Relaxed structures from a DFT study of Sc on Hf's site near the interface of monoclinic HfO2(001) on amorphous SiO2

They can include metastable forms and reference structures, such as a clean host or a free molecule. Learned potentials proposed many of the starting structures, and made any amorphous part.

A periodic cell (Hf99O356ScSi78, net moment 1 μB), relaxed in HSE06:
534
Lattice="11.5873 11.5557 0 -11.3424 11.5557 0 0 0 26.6217" pbc="T T T"
O 0.52 4.072 0.032
O 1.151 6.704 0.03
O -0.981 1.81 0.112
O 2.949 8.632 0.135
O -3.506 8.847 0.109
O 7.952 8.838 0.106
O -8.009 11.334 0.077
O 3.458 11.32 0.098
O -0.839 13.376 0.107
O 0.658 15.627 0.054
O 3.007 20.197 0.082
O 1.316 18.285 0.214
O -5.157 15.691 0.32
O 6.279 15.704 0.311
O -1.826 5.276 0.519
O 0.634 9.257 0.483
O -8.573 13.859 0.542
O 2.913 13.852 0.519
O -1.696 16.847 0.522
O 0.72 20.857 0.515
O -3.878 11.827 0.611
O 7.574 11.799 0.629
O -5.996 7.029 0.744
O 5.511 7.006 0.651
Hf -5.768 11.419 0.686
Hf 5.68 11.392 0.695
Hf 3.684 18.338 0.938
Hf -1.433 9.001 0.961
Hf -1.343 20.563 0.981
Sc 3.662 6.848 1.112
Hf 0.775 2.213 1.221
Hf -3.708 4.479 1.25
Hf 0.914 13.779 1.224
Hf -3.565 16.036 1.262
Hf -2.211 12.34 1.411
Hf 9.236 12.333 1.415
Hf 4.85 14.745 1.393
Hf -6.606 14.778 1.431
Hf -9.051 10.095 1.546
Hf 0.133 5.551 1.594
Hf 6.81 7.961 1.647
Hf 2.423 10.086 1.569
Hf 0.261 17.136 1.587
Hf -4.629 7.995 1.671
O 3.676 4.917 1.826
O -10.147 11.861 1.778
O 1.325 11.862 1.779
O -3.013 14.235 1.831
O 8.433 14.233 1.818
O 3.748 16.463 1.761
O -5.593 9.737 1.886
O 5.851 9.713 1.889
O -0.797 7.331 1.985
O -0.704 18.901 2.008
O -1.329 10.682 2.393
O 10.13 10.684 2.402
O -5.86 13.002 2.38
O 5.599 13.007 2.368
O 0.914 3.765 2.534
O -3.712 6.165 2.454
O 1.039 15.326 2.543
O -3.591 17.717 2.472
O -8.172 8.352 2.559
O 3.282 8.381 2.624
O -0.639 1.736 2.744
O -2.819 8.651 2.711
O 8.623 8.658 2.72
O -0.512 13.295 2.74
O 1.657 6.271 2.801
O -7.6 10.96 2.775
O 3.875 10.966 2.784
O -5.023 15.565 2.841
O 6.433 15.573 2.828
O 1.799 17.82 2.829
O -1.131 5.1 3.206
O -7.797 14.398 3.248
O 3.671 14.408 3.228
O -1.014 16.663 3.225
O 1.234 9.73 3.264
O -3.191 12.101 3.284
O 8.265 12.104 3.291
O 1.381 21.288 3.266
O 5.847 7.547 3.451
O -5.568 7.579 3.481
Hf 2.646 4.628 3.676
Hf -1.959 6.96 3.701
Hf -6.621 9.345 3.74
Hf -11.12 11.547 3.656
Hf 0.344 11.551 3.653
Hf -4.187 13.834 3.697
Hf 7.275 13.844 3.691
Hf 2.75 16.173 3.697
Hf -1.844 18.52 3.709
Hf 4.846 9.343 3.752
Hf -7.363 12.601 4.036
Hf 4.1 12.609 4.034
Hf 1.775 7.927 4.136
Hf -2.789 10.289 4.097
Hf 8.673 10.287 4.1
Hf 1.897 19.483 4.129
Hf -0.593 3.339 4.163
Hf -5.142 5.689 4.172
Hf -0.478 14.904 4.158
Hf -5.023 17.24 4.182
O -9.4 12.336 4.414
O 2.066 12.339 4.412
O -2.6 3.034 4.509
O 4.331 5.371 4.513
O -4.801 10.021 4.459
O 6.667 10.005 4.47
O -2.478 14.585 4.518
O 4.452 16.944 4.48
O -0.238 7.553 4.562
O -0.11 19.111 4.568
O -0.916 10.551 5.045
O 10.552 10.55 5.047
O -5.472 12.866 5.044
O 5.991 12.87 5.038
O 1.311 3.635 5.101
O -3.237 5.93 5.106
O 1.434 15.192 5.101
O -3.123 17.485 5.12
O -7.815 8.249 5.154
O 3.654 8.247 5.18
O -0.305 1.464 5.338
O -7.078 10.716 5.345
O -0.181 13.02 5.338
O 2.073 6.081 5.407
O -2.505 8.381 5.367
O 4.388 10.721 5.351
O -4.728 15.329 5.396
O 6.736 15.333 5.385
O 2.199 17.629 5.416
O -2.38 19.937 5.376
O -0.961 4.388 5.948
O 1.367 8.974 5.914
O -3.177 11.296 5.92
O 8.288 11.296 5.924
O -7.738 13.592 5.911
O 3.724 13.602 5.902
O 1.493 20.524 5.917
O -5.499 6.593 6.044
O 5.963 6.607 6.046
O -0.838 15.939 5.956
Hf 1.603 1.738 6.285
Hf -2.975 4.054 6.343
Hf -0.606 8.619 6.339
Hf -5.175 10.96 6.294
Hf 6.29 10.957 6.298
Hf 1.723 13.291 6.284
Hf -0.481 20.173 6.343
Hf 3.934 6.357 6.381
Hf -2.853 15.608 6.35
Hf 4.06 17.912 6.374
Hf -8.352 9.654 6.743
Hf 3.114 9.652 6.749
Hf -1.434 11.973 6.711
Hf 10.031 11.972 6.712
Hf -6.019 14.307 6.725
Hf 5.447 14.307 6.718
Hf 0.782 5.062 6.782
Hf -3.758 7.349 6.787
Hf 0.902 16.619 6.788
Hf -3.635 18.903 6.795
O -9.322 11.443 7.043
O 2.144 11.444 7.042
O -4.742 9.123 7.104
O 6.727 9.125 7.113
O -2.365 13.789 7.139
O 9.1 13.791 7.133
O 4.496 16.089 7.141
O 4.381 4.535 7.156
O -0.143 6.854 7.232
O -0.02 18.41 7.238
O -0.583 10.276 7.642
O -0.459 21.832 7.644
O 1.658 3.354 7.714
O -5.13 12.602 7.663
O 6.335 12.603 7.658
O 1.777 14.908 7.711
O -2.89 5.655 7.763
O -7.459 7.957 7.763
O 4.005 7.957 7.779
O -2.767 17.21 7.769
O 0.111 1.288 7.949
O -6.674 10.517 7.931
O 4.791 10.516 7.933
O 0.231 12.842 7.948
O 2.453 5.914 8.037
O -2.104 8.19 8.03
O -4.313 15.176 8
O 7.15 15.178 7.991
O 2.578 17.47 8.038
O -1.981 19.745 8.037
O 2.009 9.297 8.505
O -2.514 11.632 8.516
O 8.953 11.635 8.517
O -7.056 13.986 8.546
O 4.407 13.986 8.535
O 2.136 20.855 8.505
O -0.305 4.704 8.611
O -0.183 16.26 8.616
O -4.794 7.034 8.675
O 6.67 7.031 8.681
Hf -5.792 8.805 8.938
Hf 5.673 8.804 8.944
Hf -10.371 11.111 8.874
Hf 1.092 11.11 8.873
Hf -3.427 13.422 8.905
Hf 8.039 13.426 8.901
Hf 3.329 4.207 8.977
Hf 3.45 15.761 8.971
Hf -1.227 6.509 9.063
Hf -1.107 18.064 9.069
Hf -6.637 12.149 9.289
Hf 4.828 12.151 9.284
Hf 0.165 2.893 9.374
Hf -4.361 5.205 9.431
Hf -2.085 9.828 9.358
Hf 9.38 9.83 9.36
Hf 0.283 14.446 9.372
Hf -4.239 16.759 9.438
Hf 2.495 7.552 9.456
Hf 2.615 19.108 9.453
O -4.071 9.535 9.73
O 7.396 9.532 9.737
O -8.633 11.812 9.669
O 2.832 11.811 9.665
O -1.822 2.437 9.87
O 0.53 7.101 9.922
O -1.702 13.987 9.874
O -6.243 16.448 9.87
O 5.221 16.449 9.858
O 0.653 18.656 9.924
O -0.208 10.133 10.2
O -0.084 21.689 10.201
O 2.024 3.18 10.31
O -4.754 12.398 10.258
O 6.712 12.4 10.252
O 2.144 14.736 10.302
O -2.498 5.374 10.388
O -7.037 7.737 10.387
O 4.43 7.737 10.396
O -2.377 16.924 10.389
O 0.47 0.992 10.548
O -6.324 10.227 10.513
O 5.142 10.229 10.514
O 0.591 12.546 10.546
O -4.003 14.844 10.536
O 7.464 14.847 10.527
O 2.835 5.602 10.637
O 2.96 17.155 10.633
O -1.769 7.911 10.729
O -1.647 19.464 10.736
O 2.113 8.833 11.106
O -2.494 10.952 11.136
O 8.972 10.953 11.137
O -7.022 13.173 11.074
O 4.442 13.179 11.063
O 2.235 20.387 11.105
O -0.209 3.873 11.252
O -0.089 15.423 11.252
O -4.746 6.12 11.511
Hf -9.019 12.766 11.53
Hf 2.445 12.767 11.523
O -4.622 17.678 11.524
Hf -2.245 3.629 11.583
Hf 4.714 5.925 11.629
Hf -4.402 10.46 11.603
Hf 7.064 10.46 11.606
Hf -2.125 15.179 11.587
Hf 4.835 17.479 11.621
Hf 0.114 8.249 11.709
Hf 0.238 19.804 11.71
Hf -0.709 11.534 11.829
Hf 10.758 11.533 11.83
Hf -5.213 13.756 11.799
Hf 6.254 13.757 11.79
Hf -7.612 9.465 11.898
Hf 3.853 9.469 11.898
Hf 1.555 4.593 12.035
Hf 1.675 16.148 12.026
O -8.446 11.137 12.346
O 3.021 11.142 12.343
Hf -3.058 7.033 12.39
O -3.94 8.762 12.377
O 7.525 8.765 12.386
Hf -2.933 18.592 12.399
O -6.332 15.413 12.493
O 5.134 15.418 12.481
O 1.459 6.873 12.574
O 1.585 18.422 12.567
O -0.447 9.837 12.707
O -0.326 21.392 12.707
O -1.709 13.203 12.801
O 9.76 13.208 12.794
O 2.665 14.449 12.841
O 2.543 2.893 12.855
O -4.14 12.228 12.882
O 7.328 12.231 12.875
O -7.462 7.705 12.996
O 4.004 7.713 13
O -3.727 14.627 13.045
O 7.738 14.629 13.035
O -2.118 4.948 13.084
O -6.01 10.511 13.086
O 5.453 10.515 13.088
O -1.999 16.507 13.078
O -0.987 7.074 13.183
O -10.653 12.206 13.155
O 0.81 12.21 13.152
O -0.858 18.628 13.184
O 3.286 5.394 13.271
O 3.409 16.942 13.266
Si -7.343 14.667 13.55
Si 4.12 14.672 13.534
Si 2.715 6.886 13.588
O -6.566 13.158 13.612
O 4.903 13.165 13.591
Si -3.096 13.26 13.649
Si 8.372 13.264 13.64
O 0.591 16.332 13.647
Si 2.837 18.433 13.585
O 0.468 4.781 13.654
Si -0.883 5.583 13.939
Si -0.759 17.134 13.932
Si -6.312 11.607 14.239
Si 5.15 11.62 14.231
O 1.601 9.828 14.268
O 1.718 21.369 14.268
O -3.42 6.927 14.365
O -3.271 18.494 14.38
Si -10.645 11.273 14.465
Si 0.817 11.283 14.465
O 4.02 15.08 15.048
O 2.302 7.412 15.063
O -7.544 11.049 15.078
O -0.688 11.015 15.058
O 10.78 11.013 15.059
O 3.915 11.08 15.076
O -7.432 15.099 15.058
O 2.417 18.952 15.061
O -3.152 13.236 15.272
O 8.321 13.245 15.262
O -5.21 11.801 15.391
O 6.255 11.821 15.379
O -1.065 5.382 15.539
Si 1.617 8.806 15.536
O -0.949 16.916 15.527
Si 1.727 20.344 15.534
O -2.495 9.089 15.556
O 8.953 9.114 15.582
O -9.836 11.949 15.718
O 1.618 11.965 15.719
Si -3.261 7.659 15.773
Si -3.113 19.216 15.793
O 0.075 8.652 15.964
Si -1.115 9.766 16.01
O 0.183 20.195 15.959
Si -0.992 21.326 16.018
Si -4.457 12.938 16.239
Si 7.011 12.956 16.225
Si -8.573 11.111 16.303
Si 2.889 11.139 16.303
O -4.711 7.901 16.421
O -5.352 14.286 16.45
O 6.125 14.313 16.429
O 6.781 7.833 16.463
Si -6.742 15.133 16.503
Si 4.73 15.153 16.48
O -9.014 9.583 16.676
O 2.459 9.607 16.676
O 4.782 5.142 16.836
O 4.887 16.729 16.771
O -2.483 6.861 16.979
O -2.288 18.448 16.986
Si -1.241 5.84 17.076
Si -1.08 17.386 17.062
O -1.248 10.316 17.506
O 10.251 10.326 17.514
O -7.835 14.503 17.499
O 3.656 14.538 17.502
O 0.301 18.077 17.542
O 0.101 6.585 17.584
O 4.551 7.715 17.628
O -7.948 11.86 17.575
O 3.512 11.893 17.573
O -6.895 7.71 17.683
O -4.137 12.332 17.701
O 7.326 12.343 17.685
Si -5.389 8.328 17.805
Si 6.053 8.329 17.796
Si 4.163 6.165 17.933
O -5.17 9.914 17.928
O 6.297 9.915 17.852
Si 4.325 17.702 17.943
O 2.578 6.01 18.069
O -1.46 4.672 18.222
O -1.334 16.226 18.204
O 2.752 17.533 18.168
Si -8.288 13.233 18.369
Si 3.191 13.271 18.367
O 1.482 1.694 18.696
Si -4.434 11.101 18.741
Si 7.021 11.091 18.695
O 1.617 13.313 18.688
Si 1.177 6.384 18.759
Si 1.317 17.914 18.777
Si -1.4 10.6 19.071
Si 10.051 10.59 19.078
O -4.8 7.688 19.187
O 6.565 7.748 19.236
O 4.87 5.73 19.316
O 5.122 17.201 19.253
O -2.993 10.708 19.387
O 8.451 10.687 19.354
O -0.596 11.949 19.421
O 10.835 11.941 19.463
O 1.335 7.732 19.615
O 1.427 19.282 19.607
Si -0.756 4.386 19.688
O 0.648 5.194 19.715
O -7.39 13.286 19.692
O 4.095 13.31 19.687
Si -0.665 15.942 19.683
O 0.736 16.755 19.742
O 5.942 11.406 19.85
Si 0.501 13.049 19.835
Si 0.371 1.468 19.855
O -0.705 9.409 19.927
O -5.492 11.444 19.909
O -0.613 20.949 19.938
O -0.442 2.843 19.998
O -0.345 14.402 20.001
Si -5.313 6.429 20.056
Si 6.048 6.489 20.105
O -4.074 5.455 20.334
O -4.053 17.058 20.338
O 1.833 10.146 20.436
Si 0.744 8.938 20.484
O -9.663 10.124 20.453
Si 0.835 20.471 20.494
Si -6.548 12.363 20.704
Si 4.946 12.366 20.671
O -1.664 4.87 20.939
O -1.624 16.422 20.895
O -10.172 12.553 21.205
O 1.31 12.58 21.178
O -6.005 6.826 21.476
O 5.39 6.87 21.549
O 3.808 11.571 21.541
O 5.971 13.285 21.499
Si -3.078 16.601 21.539
Si -3.131 5.017 21.567
Si -9.286 11.231 21.586
Si 2.205 11.267 21.561
O -7.683 11.541 21.554
O -5.595 13.325 21.567
O 0.588 8.496 22.039
O 5.36 15.757 21.99
O 0.677 20.015 22.044
O -3.679 15.196 22.138
O -6.227 15.808 22.053
O 7.882 15.153 22.159
Si -5.176 14.62 22.401
Si 6.38 14.56 22.376
Si 5.154 17.261 22.561
Si 4.985 5.756 22.65
O -3.17 6.193 22.703
O -3.073 17.772 22.679
O -9.767 10.596 23.019
O 1.719 10.65 22.997
O 3.66 17.373 23.098
O 3.523 5.933 23.273
Si 0.788 9.356 23.39
Si 0.864 20.865 23.405
O -5.474 5.853 23.852
O 6.187 14.019 23.899
O -5.329 14.13 23.944
O -5.341 17.405 23.897
O -0.58 21.323 23.944
Si -4.078 6.612 23.997
O -0.652 9.785 23.962
Si -3.945 18.177 23.998
O 1.641 4.583 24.289
O -4.343 8.175 24.261
O 7.111 8.179 24.256
O -1.18 12.231 24.329
O 10.271 12.209 24.326
O -0.306 2.949 24.419
O -0.105 14.527 24.421
O 1.839 16.208 24.362
O -3.154 10.399 24.492
O 8.276 10.408 24.497
Si 3.089 5.153 24.621
O 1.452 8.463 24.56
O 3.66 12.979 24.592
O -7.837 13.078 24.607
Si 3.345 16.717 24.554
O 1.462 19.952 24.595
O -0.792 5.474 24.736
Si -1.627 10.743 24.8
Si 9.809 10.729 24.8
O -0.616 17.046 24.759
Si 4.938 13.977 24.901
O 4.274 15.436 24.921
Si 0.269 4.316 25.048
Si -6.56 14.059 24.959
O -7.235 15.533 25.06
Si 0.462 15.898 25.068
Si -0.387 1.577 25.217
Si -0.236 13.154 25.212
O -3.339 6.021 25.317
Si -4.173 9.421 25.299
Si 7.273 9.415 25.304
O -3.174 17.588 25.293
O -5.498 10.213 25.717
O 5.944 10.198 25.724
O -10.214 12.645 25.686
O 1.265 12.629 25.683
O 3.576 17.761 25.703
Si -1.796 6.193 25.775
Si -1.64 17.761 25.775
O 3.057 6.184 25.873
O -1.331 7.693 26.006
Si 2.901 12.647 25.988
Si -8.576 12.673 25.997
O -1.18 19.264 26.016
Si 1.502 8.238 26.149
Si 1.507 19.765 26.194
O -1.46 10.74 26.416
O 9.978 10.739 26.416
O -6.152 13.403 26.395
O 5.336 13.379 26.374
